- antifluorite dimagnesium germanide(1 1 1), 11.0 Å film: rSCAN IP 3.44 eV
- TaWS4, freestanding sheet: DFT (PBE) density of electronic states g(E) within roughly 0.4 eV on either side of the Fermi level 0.406 states/eV per atom, mean 2D Young's modulus 119.8 N/m